## InAlP2 (P-4m2) with Sn on 3.12% of the In sites (3.4×10²⁰ cm⁻³), ordered alloy, periodic array of neutral dopants, at the undoped r2SCAN lattice, no spin-orbit coupling
DFT (r2SCAN) results
remark: not checked against measurements; its carriers are neither clearly free nor bound
separation above the conduction band edge of the valley at 0.21 of the way from Γ to Z, undoped host: 0.133 eV
change on doping in the energy of the conduction valley at 0.21 of the way from Γ to Z relative to the band edge: 0.052 eV
energy of the R conduction valley above the CBM, undoped host: 0.264 eV
change in the R-point conduction valley energy measured from the band edge due to doping: 0.069 eV